First-principles data

At the M06-2X level, Se8Te3O (space group C2) shows a median optical excitation energy of 5.505 eV. At the HSE06 level, CaH4O2Br2 (space group C2/m) shows a median optical excitation energy of 10.19 eV. According to HLE16, Cu2GeSe3 (space group Cmc2_1) has a median optical excitation energy of 2.635 eV. At the EV93 level, Ag2AlBS4 (space group C2) shows a median optical excitation energy of 6.330 eV. According to HSE12, stannite Cu2HgGeS4 (space group I-42m) has a median optical excitation energy of 5.686 eV. According to M05, Au2GeO3 (space group Cc) has a median optical excitation energy of 8.334 eV. According to TASK, Rb2Al2SeS3 (space group P1) has a median optical excitation energy of 9.181 eV. According to r2SCAN0, SrPbTi6O14 (space group Pm) has a median optical excitation energy of 8.835 eV. At the r2SCAN+D3(BJ) level, SiSbTe2S (space group P1) shows a median optical excitation energy of 2.986 eV and a SiSbTe3–SiSbS3 mixing energy (R-3 endmembers as reference) of 16.06 meV/atom. At the GW (G0W0@r2SCAN) level, AgLiCdSiSe4 (space group I-4) shows a median optical excitation energy of 6.494 eV. According to PBEsol, Na2LiBiO4 (space group Fmmm) (remark: doubtful: it relaxed to a cell whose proportions differ from the given one's by over 8%) has a median optical excitation energy of 5.305 eV and a Li3BiO4–Na3BiO4 mixing energy (I4/mmm endmembers as reference) of 18.52 meV/atom. At the rMS-RPBEl level, HfZrO4 (space group Pmn2_1) shows a median optical excitation energy of 8.572 eV. At the r2SCANh level, Sr2Sc2Ag2TeSe5 (space group Cm) shows a median optical excitation energy of 5.365 eV. At the evGW@r2SCAN level, Bi4SnSiO10 (space group Cm) shows a median optical excitation energy of 8.552 eV. According to HSE06, ZnY2GeN4 (space group Fmm2) has a median optical excitation energy of 6.908 eV. At the r2SCAN level, Cd2Ta2O7 (space group C2/m) shows a median optical excitation energy of 8.488 eV.